Simulation summary

molybdenum thermal ALD on the Mo(110) surface by alternating MoBr4 and CH3CH2OH pulses, doses: 10 Pa for 2 s then 100 Pa for 10 s, with 5 s purges by a mean-field microkinetic model on r2SCAN+rVV10//rev-vdW-DF2 (worse than guessing on published processes) (remark: this model missed its lab check; no growth of Mo, with solid MoBr2 favoured; that may be false, as this functional puts deposition too far uphill) → net Mo growth per cycle (100 °C) 0.00 atoms/nm²